Relaxed structures from a DFT study of Al on Ge's site next to interstitial F in Ge (Fd-3m)

They can include metastable forms and reference structures, such as a clean host or a free molecule. Learned potentials proposed many of the starting structures, and made any amorphous part.

A periodic cell (AlFGe255, charge -2), relaxed in r2SCAN:
257
Lattice="-11.3521 11.3521 11.3521 11.3521 -11.3521 11.3521 11.3521 11.3521 -11.3521" pbc="T T T"
Ge 11.352 11.348 -8.516
Ge 9.934 9.929 -7.094
Ge 7.092 12.772 -7.091
Ge 11.359 8.501 -5.684
Ge 8.517 11.349 -5.678
Ge 5.676 14.19 -5.668
Ge 14.203 5.7 -5.62
Ge 7.093 4.255 -4.253
Ge 9.933 7.091 -4.258
Ge 7.094 9.928 -4.263
Ge 12.77 9.929 -4.258
Ge 4.255 12.769 -4.249
Ge 2.838 2.836 -2.836
Ge 5.674 5.671 -2.838
Ge 11.35 5.67 -2.836
Ge 8.516 8.51 -2.84
Ge 5.686 11.346 -2.841
Ge 2.839 14.192 -2.829
Ge 5.658 17.011 -2.821
Ge 4.256 9.904 -1.451
Ge 1.419 1.415 -1.417
Ge 18.445 1.421 -1.42
Ge 4.255 4.256 -1.416
Ge 9.929 4.255 -1.417
Ge 15.607 4.255 -1.425
Ge 1.421 7.097 -1.417
Ge 7.095 7.091 -1.419
Ge 12.773 7.094 -1.42
Ge 9.938 9.928 -1.418
Ge 1.422 12.775 -1.395
Ge 7.115 12.774 -1.439
Ge 4.244 15.597 -1.387
Ge 19.859 0.006 0
Ge 0.009 2.837 0.011
Ge 5.677 2.834 -0.002
Ge 11.352 2.834 -0.003
Ge 17.024 2.839 -0.002
Ge 2.839 5.678 0.003
Ge 8.513 5.671 0.001
Ge 14.191 5.673 -0.002
Ge -0.002 8.512 0.007
Ge 5.679 8.513 -0.004
Ge 11.357 8.508 0
Ge 2.851 11.296 -0.023
Ge 8.517 11.346 -0.01
Ge 5.671 14.116 0.004
Ge 2.763 17.024 0.004
Ge 12.769 -1.419 1.418
Ge 18.43 -1.404 1.42
Ge -1.42 1.419 1.423
Ge 4.259 1.414 1.417
Ge 9.933 1.417 1.418
Ge 15.603 1.423 1.417
Ge 1.422 4.259 1.425
Ge 7.091 4.256 1.421
Ge 12.774 4.251 1.417
Ge 18.444 4.255 1.42
Ge -1.423 7.094 1.421
Ge 4.255 7.101 1.421
Ge 9.948 7.078 1.42
Ge 15.607 7.092 1.42
Ge 1.404 9.938 1.421
Ge 7.127 9.904 1.42
Ge 4.264 12.642 1.411
Ge -1.415 12.757 1.421
Ge 9.925 12.769 1.421
Ge 1.289 15.617 1.411
Ge 7.063 15.597 1.432
Ge 4.244 18.416 1.432
Ge 1.416 21.278 1.421
F 4.095 15.447 1.581
Al 3.056 14.409 2.619
Ge 8.53 -2.822 2.845
Ge 14.187 -2.839 2.838
Ge 19.844 -2.816 2.834
Ge 5.676 -0.008 2.838
Ge 11.361 0.009 2.84
Ge 17.017 0.009 2.84
Ge -2.84 2.838 2.841
Ge 2.842 2.836 2.834
Ge 8.512 2.836 2.838
Ge 14.194 2.843 2.841
Ge 0 5.679 2.842
Ge 5.672 5.678 2.837
Ge 11.361 5.665 2.84
Ge -2.832 8.521 2.844
Ge 2.837 8.524 2.839
Ge 8.535 8.493 2.834
Ge 5.699 11.296 2.825
Ge 11.348 11.352 2.836
Ge -2.828 14.189 2.839
Ge 8.504 14.192 2.837
Ge -0.057 17.052 2.825
Ge 2.839 19.857 2.837
Ge 0.046 11.399 2.872
Ge 5.671 17.024 2.912
Ge 1.558 12.91 4.118
Ge -1.401 9.952 4.239
Ge 7.115 -4.236 4.254
Ge 4.255 -1.427 4.259
Ge 9.945 -1.407 4.256
Ge 15.605 -1.42 4.258
Ge 1.425 1.415 4.251
Ge 7.092 1.415 4.256
Ge 12.777 1.425 4.261
Ge -1.419 4.259 4.259
Ge 4.25 4.259 4.254
Ge 9.932 4.254 4.258
Ge 15.611 4.26 4.262
Ge -4.253 7.099 4.257
Ge 1.418 7.103 4.257
Ge 7.093 7.097 4.255
Ge 12.771 7.093 4.261
Ge 4.254 9.938 4.272
Ge 9.929 9.934 4.258
Ge -4.25 12.771 4.257
Ge 7.071 12.775 4.254
Ge -1.415 15.607 4.272
Ge -4.256 18.446 4.255
Ge 1.422 18.424 4.254
Ge 4.264 15.617 4.386
Ge 2.804 11.399 5.63
Ge 0.046 14.157 5.63
Ge 8.517 -5.665 5.682
Ge 5.686 -2.835 5.682
Ge 11.353 -2.835 5.679
Ge 17.028 -2.844 5.67
Ge 2.839 -0.004 5.676
Ge 8.517 0.002 5.679
Ge 14.191 0 5.68
Ge 0.009 2.836 5.667
Ge 5.665 2.837 5.667
Ge 11.352 2.84 5.68
Ge -2.839 5.677 5.68
Ge 2.834 5.679 5.676
Ge 8.507 5.676 5.67
Ge 14.19 5.676 5.684
Ge -5.675 8.513 5.68
Ge 0 8.527 5.675
Ge 5.669 8.512 5.678
Ge 11.348 8.517 5.674
Ge -2.825 11.353 5.675
Ge 8.5 11.36 5.668
Ge -5.674 14.186 5.676
Ge 5.699 14.204 5.732
Ge -2.841 17.022 5.678
Ge 7.127 -7.096 7.124
Ge 9.938 -4.257 7.101
Ge 15.608 -4.274 7.08
Ge 4.256 -4.225 7.124
Ge 7.094 -1.413 7.101
Ge 12.77 -1.418 7.099
Ge -1.407 1.42 7.083
Ge 4.253 1.419 7.096
Ge 9.934 1.418 7.099
Ge -4.258 4.261 7.103
Ge 1.417 4.259 7.095
Ge 7.078 4.257 7.08
Ge 12.768 4.256 7.103
Ge -7.092 7.095 7.103
Ge -1.418 7.102 7.094
Ge 4.255 7.094 7.099
Ge 9.927 7.095 7.09
Ge -4.25 9.935 7.094
Ge 7.091 9.934 7.095
Ge 1.436 9.952 7.076
Ge -7.094 12.769 7.095
Ge -1.401 12.789 7.076
Ge 4.254 12.757 7.091
Ge 9.929 12.77 7.094
Ge 1.404 15.607 7.091
Ge 8.535 -8.51 8.536
Ge 5.679 -5.672 8.516
Ge 11.357 -5.676 8.52
Ge 14.194 -2.859 8.492
Ge 2.842 -2.816 8.536
Ge 8.516 -2.836 8.518
Ge 0.001 -0.003 8.511
Ge 5.676 0.006 8.52
Ge 11.359 0.008 8.528
Ge -2.822 2.832 8.498
Ge 2.835 2.838 8.516
Ge 8.492 2.842 8.492
Ge -0.005 5.677 8.515
Ge 5.671 5.675 8.514
Ge 11.346 5.687 8.511
Ge -2.846 8.506 8.522
Ge 2.832 8.521 8.507
Ge 8.51 8.517 8.512
Ge -5.675 11.348 8.515
Ge 0 11.353 8.501
Ge 5.669 11.351 8.517
Ge -2.832 14.184 8.507
Ge 2.837 14.189 8.504
Ge 9.948 -7.095 9.95
Ge 7.095 -4.257 9.937
Ge 9.933 -1.418 9.937
Ge 1.415 1.42 9.935
Ge 7.096 1.421 9.935
Ge -1.427 4.261 9.934
Ge 4.255 4.255 9.936
Ge 9.904 4.256 9.901
Ge -4.267 7.085 9.943
Ge 1.419 7.099 9.929
Ge 7.091 7.095 9.933
Ge 12.773 7.116 9.913
Ge -7.092 9.926 9.934
Ge -1.418 9.935 9.926
Ge 4.255 9.93 9.935
Ge 9.927 9.939 9.934
Ge -4.253 12.772 9.929
Ge 1.418 12.771 9.925
Ge 4.256 -1.404 9.95
Ge 11.296 2.852 11.329
Ge 8.512 5.68 11.348
Ge 11.346 8.518 11.342
Ge 2.834 11.352 11.349
Ge 8.513 -5.677 11.357
Ge 5.674 -2.838 11.357
Ge 2.836 0.009 11.363
Ge 8.511 -0.001 11.359
Ge -0.008 2.838 11.352
Ge 5.678 2.839 11.356
Ge -2.856 5.659 11.37
Ge 2.834 5.678 11.351
Ge -5.694 8.497 11.37
Ge -0.005 8.513 11.351
Ge 5.671 8.514 11.354
Ge -8.515 11.345 11.352
Ge -2.84 11.348 11.351
Ge 1.418 -1.42 12.775
Ge 7.093 -1.422 12.773
Ge 4.258 1.423 12.777
Ge 1.413 4.26 12.769
Ge 7.101 4.255 12.773
Ge -1.427 7.095 12.768
Ge 4.255 7.092 12.773
Ge 9.904 7.128 12.772
Ge -4.258 9.926 12.768
Ge 5.677 -5.674 14.194
Ge 2.838 -2.839 14.193
Ge 5.678 0 14.194
Ge 2.835 2.843 14.186
Ge -0.008 5.676 14.19
Ge 5.678 5.673 14.189
Ge 4.258 -1.419 15.611
Ge 1.415 1.425 15.603
Ge -1.427 4.256 15.612
Ge 4.258 4.251 15.606
Ge 1.415 7.093 15.609
Ge 2.835 0.009 17.019
Ge -0.005 2.84 17.028
Ge 2.836 5.665 17.019
Ge 1.419 -1.407 18.435
Ge 1.418 4.254 18.448
Ge 2.831 -2.822 19.85
Ge -0.004 0.002 19.863
